First-principles data

| crystal | symmetry | system | method | remark | result |
|---|---|---|---|---|---|
| clean RuAl(110) surface after uptake of 16.0 Cl atoms/nm² | - | 1.00 nm² surface cell | r2SCAN+rVV10 | a rebuilt layer, which a real surface needn't reach; r2SCAN+rVV10's magnetism here may be an artefact | ⟨q_Bader⟩, added Cl, CN_Al = 1 -0.81 e; mean bonded Cl-Al interatomic distance, added Cl attached to 1 Al 2.099 Å |
| gas-phase F-loss channel [XeF3]⁺ → [XeF2]⁺ + F | - | - | ωB97M-V//ωB97X-D3(BJ) | not checked against measurements | dissociation energy at 0 K 1.68 eV |
| amorphous InGaZnO4 (cooled at 270 K/ps) | - | O atom (bonded to 2 In, 1 Ga and 1 Zn at 1.85 to 2.57 Å), defect-free, quenched sample 6 | HSE06 on r2SCAN geometries | such values missed their lab check; a learned potential made the glass | ¹⁷O quadrupole coupling constant (C_Q) 2.16 MHz |
| aqueous-phase Si–N bond scission by F⁻/NH4⁺ in the SiN_x model cluster Si(NHSiH3)3-NH2 | - | associative reaction path, 1 M etchant as a preformed complex, 3 added explicit waters | ωB97M-V/SMD//B3LYP-D4 | this method missed its lab check; the change with temperature is unreliable; ωB97M-V's Si-N barriers are far below those from measured etch rates | effective activation Gibbs energy at 80 °C (maximum rise above the lowest preceding minimum, reactants included) 55.5 kJ mol⁻¹; common logarithm of the transition-state theory (TST) rate per bond per second with 1 molar pre-associated etchant at 80 °C 4.7 |
| the aqueous conversion of [Fe(NH3)2(OH)(H2O)3]²⁺ (octahedral, sextet) to [Fe(NH3)2(OH)(H2O)2]²⁺ (trigonal bipyramidal, sextet) | - | balanced by liquid water | LC-ωPBE-D3(BJ)/SMD//B3LYP-D4 with no outer waters | not checked against measurements | standard Gibbs energy difference (products − reactants) at 25 °C 16.7 kJ mol⁻¹ |
| amorphous In-Ga-Zn oxide (In:Ga:Zn = 4:2:3) | - | O atom (bonded to 2 In and 2 Zn at 1.92 to 2.13 Å), defect-free, quenched sample 2 | LAK on r2SCAN geometries | such values missed their lab check; a learned potential made the glass | ¹⁷O quadrupole coupling constant (C_Q) -0.78 MHz |
| a-Al2O3 with an OH site density of 7.2 sites/nm² | - | MoO2Cl2 adsorbed on a full inhibitor layer of butylamine (bound by BuNH2 + OH* → C4H10N* + H2O; 3.6 per nm²), less one molecule per cell,, A = 1.11 nm², P = 10 Pa | transition-state theory on r2SCAN+rVV10 | not checked against measurements; one patch of a glass that a learned potential made; the slab has a lower form; with estimated vibrations | log10 of the equilibrium fractional coverage by the intact molecule at 400 °C, ignoring reactions -3.7 |
| single N2 molecule in an interstitial position in amorphous 1:5 In-Zn oxide | - | charge 0, as an N2 molecule, with N bonded to no metal, and N bonded to In at 2.57 Å | r2SCAN | a learned potential made the glass | distance between the two bonded nitrogen atoms 1.094 Å; highest harmonic frequency from a partial Hessian of the defect atoms only 2377 cm⁻¹; ⟨q_Bader⟩ of those N atoms -0.05 e |
| Si(111), with one H on each top Si atom, after replacing 7.8 H per nm² by Br | - | removal of one surface atom as SiBr(g), 1.15 nm² cell | r2SCAN+rVV10 | not checked against measurements; an upper bound | E_rem, lowest value among the sites found, any ligands sourced from the surface 6.23 eV |
| Cl(ads) on bare W(110), atomic adsorption | - | coverage of 0.88 × 10¹⁴ cm⁻² | vdW-DF2 | the same calculation in r2SCAN+rVV10 missed its lab check | adsorption energy, defined as E(adsorbate/surface) − E(surface) − E(free adsorbate) -3.65 eV; adsorption energy relative to ½ Cl2 -2.52 eV |
| elementary step HCN* → CN* + H* at the Co/Si-terminated (110) surface of CoSi2 | - | - | rev-vdW-DF2 | - | d_TS(C-H), breaking bond 1.75 Å; transition-state imaginary-mode wavenumber with immobile slab atoms, sign dropped 663 cm⁻¹; net Bader charge on the adsorbate in the activated complex -1.89 e; zero-point vibrational energy correction to the forward reaction barrier -0.15 eV |
| Al-terminated C15 Al2Ca(111) with a flat, clean surface | - | cut with its top layer 1.73 Å above the next (Ca) layer, primitive surface cell | r2SCAN + Boltzmann transport | this method missed its lab check on pure metals | surface diffuseness 1 − p (0 = fully specular) 0.486; slope of film resistivity versus inverse thickness per surface, thick-film limit 8.68 μΩ cm nm; pre-relaxation diffuseness 1 - p of electron scattering (0 if perfectly specular) 0.492; resistivity size-effect coefficient per surface, Δρ × t, thick-film limit, diffuse limit (p = 0) 17.83 μΩ cm nm |
| amorphous 1:3:2 indium-gallium-zinc oxide | - | O atom (neighbours Ga at 1.83 Å (which has 3 O), Ga at 1.86 Å (4 O), Zn at 1.94 Å (4 O); 3.04 Å from the defect) at an O vacancy (charge +1; the missing O was bonded to 3 Ga; nearest metals Ga at 1.9 Å, Ga at 1.9 Å, Ga at 2.1 Å, Ga at 3.5 Å and Ga at 3.6 Å) | LAK on r2SCAN geometries | not checked against measurements; a learned potential made the glass; this form is never the stable one in HSE06 | isotropic ¹⁷O hyperfine constant a_iso -61.2 MHz; principal ¹⁷O HFCC (smallest in magnitude) -50.9 MHz; principal value of A(¹⁷O) with the second-largest magnitude -50.9 MHz; largest-magnitude principal component of the oxygen-17 hyperfine interaction -81.7 MHz |
| amorphous In-Zn oxide (In:Zn = 1:2) | - | Zn atom (bonded to 4 O at 1.89 to 2.04 Å), defect-free, quenched sample 1 | LAK on r2SCAN geometries | such values missed their lab check; a learned potential made the glass | ⁶⁷Zn quadrupole coupling C_Q (eQV_zz/h) -18.4 MHz |
| one H2 molecule on free-standing monolayer h-BN with a ten-atom hole (two fused rings) whose 8 rim atoms each carry one H | - | the relaxed defect's two sides differ, and one is called the upper | transition-state theory on r2SCAN+rVV10 | not checked against measurements; rough, by a factor of ten or more; no tunnelling | base-10 logarithm of the membrane-crossing rate per opening in s⁻¹ from the gas phase at 1 bar and 25 °C 6.0; log10 of the permeation rate prefactor (s⁻¹ per pore, from the gas phase at 1 bar, 25 °C) 6.9; base-10 logarithm of the membrane-crossing rate per opening in s⁻¹ from the gas phase at 1 bar and 400 °C 7.1; log10 of the permeation rate prefactor (s⁻¹ per pore, from the gas phase at 1 bar, 400 °C) 7.5 |
| V_N defect in the interface region of Al2SiO5 on GaN(0001) | - | 1.5 Å into the GaN from interface 1, the Ga face, (0001), of GaN against Al2SiO5, total charge +2, reaction: H in the N vacancy → the vacancy + H on a nearby anion | HISS | one path at one site in one model; not checked against measurements | forward activation energy 2.44 eV; reverse energy barrier 1.48 eV; reaction energy 0.96 eV |
| gaseous SiMe(SH)⁻ | - | doublet, anion of: methyl(sulfanyl)silicon | ωB97X-D3(BJ) | - | d(Si–C) 1.950 Å; d(Si–S) 2.269 Å; angle subtended at Si by C and S 92 ° |
| orthorhombic MoCl2 | No. 64 | - | r2SCAN+rVV10//rev-vdW-DF2 | not checked against measurements | ΔG_f(200 °C) from Mo(s) and Cl2(g, 1 bar), harmonic approximation -0.917 eV/atom; ΔG_f(300 °C) from Mo(s) and Cl2(g, 1 bar), harmonic approximation -0.862 eV/atom; ΔG_f(400 °C) from Mo(s) and Cl2(g, 1 bar), harmonic approximation -0.808 eV/atom |
| thermal ABC-type ALD of CoAl (A = Co(CH2CHCH2)(CO)3, B = Al(CH3)3, C = H2) on Al/Co-terminated CoAl(110) | - | doses: 10 Pa for 2 s then 100 Pa for 10 s then 100 Pa for 10 s, with 5 s purges | a mean-field microkinetic model on r2SCAN+rVV10//rev-vdW-DF2 (worse than guessing on published processes) | this model missed its lab check; growth from the precursor alone may be false; the model has no sink for the precursor's carbon, so any that stays limits growth; the slab's lower magnetic state isn't used; unlimited, CVD-like growth from an endless supply of gas, off the film's composition, with solid C favoured; the co-reactant alone keeps depositing its own metal | net growth per cycle of aluminum at a deposition temperature of 400 °C 34 atoms/nm²; net growth per cycle of cobalt at a deposition temperature of 400 °C 4.0 atoms/nm² |
| one Sb adatom on unsupported monolayer graphene bearing a divacancy in the 555-777 configuration | - | where the adatom comes to rest | r2SCAN+rVV10 | - | Bader charge of Sb 0.42 e; nearest-neighbor Sb–C distance 2.29 Å |
| the gas-phase dissociation B2(OH)4 → B(OH)2 + B(OH)2 | - | parent molecule: tetrahydroxydiboron | CCSD(T)//ωB97X-D3(BJ) | not checked against measurements | ΔE_diss(0 K) 4.39 eV |
| Al(CH3)ClF adsorbed on Al-terminated Al3Ta(110) | - | - | RPBE//rev-vdW-DF2 | the same calculation in rev-vdW-DF2 missed its lab check | energy of adsorption (negative = exothermic) -1.29 eV; formation energy relative to Al(s), CH4(g), HCl(g), HF(g) and H2(g) -2.94 eV |
| gaseous Nb(NtBu)Cl2 | - | name: (tert-butylimido)dichloroniobium | ωB97M-V//ωB97X-D3(BJ) | - | Nb 4d AO contribution to the ionized MO (vertical ionization) 72 %; Nb 5s AO contribution to the ionized MO (vertical ionization) 20 %; proportion of the orbital losing an electron on vertical ionization that is not described by the free atoms' occupied shells 5 %; root-mean-square (RMS) radius of the orbital from which the electron is removed in vertical ionization 1.4 Å |
| In adatom on free-standing h-BN monolayer containing a four-atom nanopore (one N and its three nearest neighbours) with O in place of its 6 rim atoms | - | - | rev-vdW-DF2 on r2SCAN+rVV10 geometries | the same calculation in r2SCAN+rVV10 missed its lab check | E_b at the lowest-energy site, relative to the free atom (positive = bound) 0.43 eV; transition-state energy for penetration relative to the free atom 0.54 eV; energy relative to an adatom on the pristine sheet at its deepest site -0.14 eV; energy at the through-sheet saddle point with respect to an adatom on the defect-free sheet 0.83 eV |
| SiH3(NMe2) adsorbed on hydroxylated wurtzite ZnO(10-10), with 3.0 terminal OH, 3.0 bridging OH and 3.0 H2O per nm² | - | coverage 0.75 per nm², intact | HSE06-D3//r2SCAN+rVV10 | not checked against measurements; at best metastable, as a reacted form is lower in r2SCAN+rVV10 | adsorption energy, defined as E(adsorbate/surface) − E(surface) − E(free adsorbate) -0.59 eV |
| dissociation of gas-phase SbI⁺ into Sb⁺ and I | - | - | ωB97M-V//ωB97X-D3(BJ) | not checked against measurements; an atom's spin-orbit lowering may be too small | dissociation energy at 0 K 2.57 eV |
| gas-phase dissociative electron attachment e⁻ + ZrCp(NH2) → Zr(NH2) + Cp⁻ | - | - | r2SCAN-D4//ωB97X-D3(BJ) | not checked against measurements; a ground state's spin is unsure | thermochemical threshold at 0 K 2.87 eV |
| pristine Cu(111) | - | (cyclopentadienyl)tris(dimethylamido)hafnium adsorbed on a full inhibitor layer of 1,2,4-triazole (bound by triazole → C2H2N3* + ½ H2; 5.4 per nm²), 1.48 nm² supercell | transition-state theory on r2SCAN+rVV10 | not checked against measurements; with estimated vibrations | k_B T² d ln k_des/dT for molecular desorption at 250 °C 1.37 eV; log₁₀ of the Arrhenius prefactor for desorption of the intact molecule, in s⁻¹, at 250 °C 19.5; log10 k_des (k_des in s⁻¹) for desorption of the intact molecule at 150 °C 3.2; log10 k_des (k_des in s⁻¹) for desorption of the intact molecule at 250 °C 6.3; log10 k_des (k_des in s⁻¹) for desorption of the intact molecule at 350 °C 8.4 |
| pristine Ru(0001) | - | reaction [C5H5N]* + Ru(tmm)(CO)3 → [C5H5N]Ru(tmm)(CO)2* + CO (Ru(tmm)(CO)3 = tricarbonyl(trimethylenemethane)ruthenium) at a full inhibitor layer of pyridine (bound by pyridine → pyridine*; 2.5 per nm²), A = 1.57 nm², P = 10 Pa | transition-state theory on optB88-vdW//r2SCAN+rVV10 | not checked against measurements; an unconfirmed saddle; with estimated vibrations | log10 of the rate constant from the adsorbed state in s⁻¹ at 250 °C -3.6 |
| Mo self-diffusion along the coincidence interface of Mo(110) with bcc Ta(110) | - | 9:8 coincidence cell, rotation angle 19.5°, Ta strained by 1.1% and 1.1% | r2SCAN | this method missed its lab check; an idealized interface; metastable, as the host can rebuild around the defect; an atom of the conductor has entered the other material | E_m of the Mo vacancy along [-111] 2.76 eV; E_m of the Mo vacancy along [1-12] 2.76 eV |
| gaseous Nb(O)H2 | - | name: dihydridooxoniobium | PBE0-D3(BJ)//ωB97X-D3(BJ) | not checked against measurements | ionization energy without geometry relaxation 8.44 eV; electron affinity (vertical) 0.97 eV; EA_adiab 1.50 eV; VDE of the anion 1.96 eV |
| alpha-quartz SiO2 | No. 154 | F-F pair (F_O–F_O), energetically preferred configuration in each charge state | DD-r2SCAN | the pair may not be bound; not checked against measurements | lowest principal elastic dipole moment at charge -2 and E_F = E_v (positive sign: defect expands the lattice) -10.1 eV; intermediate principal component of the defect elastic dipole in charge state -2, Fermi energy at the valence-band maximum, positive for a defect that expands the host -1.3 eV; P_max(q = -2, E_F = E_VBM), largest eigenvalue of the elastic dipole tensor (positive = expansion) 8.5 eV |